Computed values

Compound, Space group, Method, Volume [Å³/atom]
Cs2TiSe3, Cmcm, DFT (r2SCAN), 35.4